First-principles data

According to HSE06 (partly with r2SCAN force constants) + T-matrix and Boltzmann transport, Li on C's site in 4H-SiC (space group P63mc) (4H polytype, quasi-cubic (k) C site, charge -1, Li relaxed off the site, like an interstitial beside a vacancy, no free-carrier scattering, 1e20 defects/cm³, averaged over directions) (remark: the same calculation in r2SCAN missed its lab check on dopants that give free carriers; from a small supercell, whose images affect the defect strongly) has a lattice thermal conductivity at 300 K with defect scattering from the mass difference only of 465 W/(m K).
According to PBEsol (partly with r2SCAN force constants) + T-matrix and Boltzmann transport, the point defect Co_Al in Al1 N1 (isotropic average, -1 charge state, 3 unpaired spins, electron-phonon scattering not included) (remark: the same calculation in r2SCAN missed its lab check on dopants that give free carriers; the defect's scattering is probably a little low; leaves out scattering by the defect's spin or reorientation) has a κ_lat(300 K) at a defect concentration of 1×10¹⁷ cm⁻³ of 312 W/(m K), a κph (T = 300 K, n_def = 1 × 10¹⁸ cm⁻³) of 305 W/(m K), a lattice thermal conductivity at 300 K for a defect concentration of 1 × 10¹⁹ cm⁻³ of 262 W/(m K), a κ_latt(300 K) at a defect concentration of 1×10²⁰ cm⁻³ of 150 W/(m K) and a phonon thermal conductivity at 300 K and a defect density of 1 × 10²¹ cm⁻³ of 56.3 W/(m K).
According to PBEsol (partly with r2SCAN force constants) + T-matrix and Boltzmann transport, the point defect Pt_C in C (space group Fd-3m) (1 × 10^20 defects per cm^3, each with charge -1 and 3 unpaired electrons, no phonon scattering by free carriers) (remark: the same calculation in r2SCAN missed its lab check on dopants that give free carriers; leaves out scattering by the defect's spin or reorientation; from a small supercell, whose images affect the defect strongly) has a lattice thermal conductivity at 300 K with defect scattering from the mass difference only of 492 W/(m K) and a LTC at 300 K with the defect modelled solely by changes in interatomic force constants of 893 W/(m K).
According to r2SCAN + T-matrix and Boltzmann transport, the point defect C_B in zinc-blende BN (neutral charge state, 1 unpaired electron, defect concentration 1 × 10²⁰ cm⁻³) (remark: this method missed its lab check; leaves out scattering by the defect's spin or reorientation) has a lattice thermal conductivity at 300 K with defect scattering from the mass difference only of 811 W/(m K) and a LTC at 300 K with the defect modelled solely by changes in interatomic force constants of 589 W/(m K).
According to r2SCAN + T-matrix and Boltzmann transport, C on O's site in monoclinic HfO2 (space group P21/c) (threefold O site, charge -2, no free-carrier scattering, 1e20 defects/cm³, axes a < b < c) (remark: this method missed its lab check on dopants that give free carriers; the defect's scattering is probably a little low; the host's anharmonic force constants fit less well than usual) has a lattice contribution to the thermal conductivity parallel to a at 300 K of 11.2 W/(m K), a lattice thermal conductivity along the b axis at 300 K of 12.5 W/(m K) and a lattice contribution to the thermal conductivity normal to both the a and b axes at 300 K of 9.57 W/(m K).
According to PBEsol (partly with r2SCAN force constants) + T-matrix and Boltzmann transport, the point defect Pb_Ga in Ga1 N1 (charge state +1, free-carrier scattering neglected, defect concentration 1 × 10²⁰ cm⁻³, directionally averaged) (remark: the same calculation in r2SCAN missed its lab check on dopants that give free carriers; the defect's scattering is probably a little low; from a small supercell, whose images affect the defect strongly) has a kL (T = 300 K, boundary scattering length 20 nm) of 16.2 W/(m K), a kL (T = 300 K, boundary scattering length 100 nm) of 34.6 W/(m K) and a kL (T = 300 K, boundary scattering length 1000 nm) of 58.5 W/(m K).
At the r2SCAN + T-matrix and Boltzmann transport level, the point defect Ti_Ga in Ga1 In1 O4 Zn1 (space group R3m) (ordered structure, charge state +1, phonon-carrier scattering neglected, defect concentration 1×10²⁰ cm⁻³, directionally averaged) (remark: this method missed its lab check on dopants that give free carriers; the defect's scattering is probably a little low; the real, disordered material conducts heat much less well) shows a kL (T = 300 K, boundary scattering length 20 nm) of 5.58 W/(m K), a kL (T = 300 K, boundary scattering length 100 nm) of 10.1 W/(m K) and a kL (T = 300 K, boundary scattering length 1000 nm) of 17.1 W/(m K).
According to HSE06 (partly with r2SCAN force constants) + T-matrix and Boltzmann transport, the point defect B_P in Ga1 P1 (-2 charge state, 1 × 10²⁰ defects per cm³, excluding phonon scattering by free carriers) (remark: the same calculation in r2SCAN missed its lab check on dopants that give free carriers; the defect's scattering is probably a little low) has a LTC at 300 K with the defect modelled solely by changes in interatomic force constants of 84.4 W/(m K).
At the PBEsol (partly with r2SCAN force constants) + T-matrix and Boltzmann transport level, the point defect Sb_Ga in As1 Ga1 (+2 charge state, 1 × 10²⁰ defects per cm³, excluding phonon scattering by free carriers) (remark: the same calculation in r2SCAN missed its lab check on dopants that give free carriers; the change in the bonds probably reaches beyond the atoms calculated; from a small supercell, whose images affect the defect strongly) shows a lattice thermal conductivity at 300 K with defect scattering from the mass difference only of 29.8 W/(m K).
According to r2SCAN + T-matrix and Boltzmann transport, the point defect Ca_Sn in rutile SnO2 (charge state -2, free-carrier scattering neglected, defect concentration 1 × 10²⁰ cm⁻³, directionally averaged) (remark: this method missed its lab check on dopants that give free carriers) has a lattice thermal conductivity at 300 K with defect scattering from the mass difference only of 41.4 W/(m K).
According to PBEsol (partly with r2SCAN force constants) + T-matrix and Boltzmann transport, the point defect Sb_Al in alpha-Al2O3 (space group R-3c) (+2 charge state, 1 × 10²⁰ defects per cm³, excluding phonon scattering by free carriers) (remark: the same calculation in r2SCAN missed its lab check on dopants that give free carriers; the defect's scattering is probably a little low) has a phonon thermal conductivity normal to the c-axis at 300 K of 26.7 W/(m K) and a κL ∥ c at 300 K of 26.7 W/(m K).
At the r2SCAN + T-matrix and Boltzmann transport level, the point defect Hf_In in bixbyite In2O3 (In(C2) site, q = +1, without phonon-carrier scattering, n_def = 1e20 cm⁻³) (remark: this method missed its lab check on dopants that give free carriers; the defect's scattering is probably a little low) shows a kL (T = 300 K, boundary scattering length 20 nm) of 3.69 W/(m K), a kL (T = 300 K, boundary scattering length 100 nm) of 6.14 W/(m K) and a kL (T = 300 K, boundary scattering length 1000 nm) of 10.3 W/(m K).
At the r2SCAN + T-matrix and Boltzmann transport level, the point defect Sb_Mg in Mg1 O1 (+3 charge state, 1 × 10²⁰ defects per cm³, excluding phonon scattering by free carriers) (remark: this method missed its lab check on dopants that give free carriers; the defect's scattering is probably a little low) shows a LTC at 300 K with the defect modelled solely by changes in interatomic force constants of 43.8 W/(m K).
At the PBEsol (partly with r2SCAN force constants) + T-matrix and Boltzmann transport level, the point defect B_Si in Si (-1 charge state, 1 × 10²⁰ defects per cm³, excluding phonon scattering by free carriers) (remark: the same calculation in r2SCAN missed its lab check on dopants that give free carriers) shows a lattice thermal conductivity at 300 K with defect scattering from the mass difference only of 119 W/(m K) and a LTC at 300 K with the defect modelled solely by changes in interatomic force constants of 115 W/(m K).
At the PBEsol (partly with r2SCAN force constants) + T-matrix and Boltzmann transport level, the point defect Be_Ge in zinc-blende GeSi (ordered host, defect in charge state -2, excluding free-carrier scattering) (remark: the same calculation in r2SCAN missed its lab check on dopants that give free carriers; from a small supercell, whose images affect the defect strongly; the real, disordered material conducts heat much less well) shows a κ_lat(300 K) at a defect concentration of 1×10¹⁷ cm⁻³ of 109 W/(m K), a κph (T = 300 K, n_def = 1 × 10¹⁸ cm⁻³) of 108 W/(m K), a lattice thermal conductivity at 300 K for a defect concentration of 1 × 10¹⁹ cm⁻³ of 101 W/(m K), a κ_latt(300 K) at a defect concentration of 1×10²⁰ cm⁻³ of 69.2 W/(m K) and a phonon thermal conductivity at 300 K and a defect density of 1 × 10²¹ cm⁻³ of 27.1 W/(m K).
According to r2SCAN + T-matrix and Boltzmann transport, Mo on In's site in zinc-blende InP (space group F-43m) (charge +1, 2 unpaired electrons, no free-carrier scattering, 1e20 defects/cm³) (remark: this method missed its lab check on dopants that give free carriers; leaves out scattering by the defect's spin or reorientation) has a lattice thermal conductivity at 300 K with defect scattering from the mass difference only of 58.3 W/(m K).